Within DFT-r2SCAN, the Σ59 (553)[1-10] symmetric tilt grain boundary in rock-salt TiN is found to have a closest N-N approach of 2.49 Å, a shortest N–Ti interatomic distance of 1.94 Å and a closest Ti-Ti approach of 2.71 Å.